{"formula": "otherwise clean Si(001)-(2×1) surface", "case": "reaction F* + H* → HF(g) (recombinative desorption) at neighbouring atoms of two dimers in one row (Si-F and Si-H), 2.36 nm² surface cell", "xc": "transition-state theory on HSE06-D3(BJ)//r2SCAN+rVV10", "remark": "r2SCAN+rVV10 missed its lab check on barriers; the products lie above the transition state", "common logarithm of the reaction rate constant over the barrier (s⁻¹) at T = 400 °C": -7.3, "common logarithm of the reaction rate constant over the barrier (s⁻¹) at T = 600 °C": -2.6, "common logarithm of the reaction rate constant over the barrier (s⁻¹) at T = 800 °C": 0.3, "common logarithm of the reaction rate constant over the barrier (s⁻¹) at T = 1000 °C": 2.3}
{"formula": "otherwise uncovered Si0.25Ge0.75(001)-2×1, commensurate with the silicon lattice at −3.0% strain", "case": "reaction H* + H* → H2(g) (recombinative desorption) at neighbouring atoms of two dimers in one row (Si-H and Si-H), 2.36 nm² surface cell", "xc": "transition-state theory on RPBE//r2SCAN+rVV10", "remark": "r2SCAN+rVV10 missed its lab check on barriers; a state with two lone dangling bonds may have a lower, spin-polarized form; one random arrangement of the alloy", "common logarithm of the reaction rate constant over the barrier (s⁻¹) at T = 300 °C": -1.6, "common logarithm of the reaction rate constant over the barrier (s⁻¹) at T = 400 °C": 0.6, "common logarithm of the reaction rate constant over the barrier (s⁻¹) at T = 500 °C": 2.3}
{"formula": "monoclinic HfO2(-111) with hydroxyl coverages of 2.3 OH/nm² (terminal) and 2.3 OH/nm² (bridging)", "case": "reaction O-H* + O-ZnEt* → (O)2Zn* + C2H6 (later ligand exchange; following O-H* + ZnEt2 → O-ZnEt* + C2H6; the grafted Zn is bonded to one O and one OH of the surface), 1.31 nm² surface cell", "xc": "transition-state theory on RPBE//r2SCAN+rVV10", "remark": "r2SCAN+rVV10 missed its lab check on barriers", "common logarithm of the reaction rate constant over the barrier (s⁻¹) at T = 100 °C": -10.9, "common logarithm of the reaction rate constant over the barrier (s⁻¹) at T = 200 °C": -6.0, "common logarithm of the reaction rate constant over the barrier (s⁻¹) at T = 300 °C": -2.8, "common logarithm of the reaction rate constant over the barrier (s⁻¹) at T = 400 °C": -0.5}
{"formula": "hydroxylated wurtzite ZnO(0001) surface with a bridging OH density of 5.6 nm⁻²", "case": "reaction O-H* + ZnEt2 → O-ZnEt* + C2H6 (first ligand exchange), 1.08 nm² surface cell", "xc": "transition-state theory on r2SCAN+rVV10", "remark": "this method missed its lab check on barriers; a barrierless path may exist; a higher saddle may lie on the way; the polar slab has an unscreened field", "common logarithm of the rate constant in s⁻¹ for going from an intermediate over the barrier at 100 °C": -2.0, "common logarithm of the rate constant in s⁻¹ for going from an intermediate over the barrier at 200 °C": 1.0, "common logarithm of the rate constant in s⁻¹ for going from an intermediate over the barrier at 300 °C": 3.0, "common logarithm of the rate constant in s⁻¹ for going from an intermediate over the barrier at 400 °C": 4.4}
{"formula": "H-terminated GaN(0001) apart from the reaction site", "case": "reaction NH2* + H* → NH* + H2(g) (elimination from an adsorbed fragment; the group's H leaves with the other site's H) at two neighbouring top atoms (Ga-NH2 and Ga-H), three-quarters of the surface atoms H-terminated, A = 1.05 nm² per cell", "xc": "transition-state theory on r2SCAN+rVV10", "remark": "not checked against measurements; the surface rearranged as it relaxed", "common logarithm of the reaction rate constant over the barrier (s⁻¹) at T = 700 °C": 4.0, "common logarithm of the reaction rate constant over the barrier (s⁻¹) at T = 900 °C": 5.7, "common logarithm of the reaction rate constant over the barrier (s⁻¹) at T = 1100 °C": 6.9}
{"formula": "a-Ta2O5 with 4.7 OH/nm²", "case": "reaction O-H* + TiCl4 → O-TiCl3* + HCl (first ligand exchange), 1.27 nm² surface cell", "xc": "transition-state theory on HSE06-D3(BJ)//r2SCAN+rVV10", "remark": "r2SCAN+rVV10 missed its lab check on barriers; a lower path may exist; one patch of a glass that a learned potential made", "lg(k/s⁻¹), adsorbed state → TS, at 100 °C": 5.5, "lg(k/s⁻¹), adsorbed state → TS, at 200 °C": 7.1, "lg(k/s⁻¹), adsorbed state → TS, at 300 °C": 8.2, "lg(k/s⁻¹), adsorbed state → TS, at 400 °C": 8.9}
{"formula": "otherwise bare Si(001)-2×1 with one C atom in the nearest like top site that isn't bonded to the site", "case": "reaction SiH2* → SiH* + H* (decomposition of an adsorbed fragment; the group's H moves to a surface Si atom that is bonded to its site) bridging neighbouring atoms of two dimers in one row (Si and Si), 2.36 nm² surface cell", "xc": "transition-state theory on rev-vdW-DF2//r2SCAN+rVV10", "remark": "r2SCAN+rVV10 missed its lab check on barriers; a state with two lone dangling bonds may have a lower, spin-polarized form", "common logarithm of the reaction rate constant over the barrier (s⁻¹) at T = 400 °C": 8.3, "common logarithm of the reaction rate constant over the barrier (s⁻¹) at T = 600 °C": 9.4, "common logarithm of the reaction rate constant over the barrier (s⁻¹) at T = 800 °C": 10.1, "common logarithm of the reaction rate constant over the barrier (s⁻¹) at T = 1000 °C": 10.5}
{"formula": "amorphous SiO2 with 4.1 OH per nm²", "case": "reaction O-H* + Si(nPr)Cl3 → O-SiCl3* + C3H8 (first ligand exchange), 1.45 nm² cell", "xc": "transition-state theory on ωB97M-V//r2SCAN+rVV10 with a CCSD(T) cluster correction", "remark": "r2SCAN+rVV10 missed its lab check on barriers; one patch of a glass that a learned potential made", "lg(k/s⁻¹), adsorbed state → TS, at 300 °C": -7.3, "lg(k/s⁻¹), adsorbed state → TS, at 400 °C": -4.4}
{"formula": "amorphous-state AlF3", "case": "ligand transfer F* + AlCl(CH3)2 → CH3* + AlFCl(CH3), which hands CH3 to a top Al atom (originally bonded to 5 F), 1.39 nm² surface cell", "xc": "transition-state theory on r2SCAN+rVV10", "remark": "this method missed its lab check on barriers; a higher saddle may lie on the way; one site of one small amorphous model; the barrier may be largely the molecule's release from another site; the products lie above the transition state", "log10 of the rate coefficient in s⁻¹ for crossing the activation barrier from the adsorbed state, 150 °C": -3.1, "log10 of the rate coefficient in s⁻¹ for crossing the activation barrier from the adsorbed state, 250 °C": -0.1, "log10 of the rate coefficient in s⁻¹ for crossing the activation barrier from the adsorbed state, 350 °C": 2.0}
{"formula": "clean Ge(001)-2x1", "case": "reaction SbH3(g) → SbH2* + H* (dissociative adsorption) at neighbouring atoms of two dimers in one row (bare Ge and bare Ge), 2.56 nm² surface cell", "xc": "transition-state theory on HSE06-D3(BJ)//r2SCAN+rVV10", "remark": "r2SCAN+rVV10 missed its lab check on barriers; a barrierless path may exist", "lg(k/s⁻¹), adsorbed state → TS, at 300 °C": 9.4, "lg(k/s⁻¹), adsorbed state → TS, at 400 °C": 9.8, "lg(k/s⁻¹), adsorbed state → TS, at 500 °C": 10.1}
{"formula": "Re(0001) with a terrace O coverage of 8.6 nm⁻²", "case": "etch step *ReO + *O → ReO2(g) (the Re is an adatom, and takes O from the terrace), 1.05 nm² surface cell", "xc": "transition-state theory on RPBE//r2SCAN+rVV10", "remark": "not checked against measurements; the products lie above the transition state", "log10(k [s⁻¹]) of the activated step at 25 °C": -2.4, "log10(k [s⁻¹]) of the activated step at 250 °C": 4.0, "log10(k [s⁻¹]) of the activated step at 600 °C": 7.4}
{"formula": "Al(111) with a terrace H coverage of 3.6 nm⁻²", "case": "etch step *AlH + *H → AlH2(g) (the Al is an adatom, and takes H from the terrace), 1.10 nm² surface cell", "xc": "transition-state theory on rev-vdW-DF2//r2SCAN+rVV10", "remark": "not checked against measurements; the products lie above the transition state", "log10 of the rate constant of crossing the barrier in s⁻¹ from the start of the path, 25 °C": 11.7}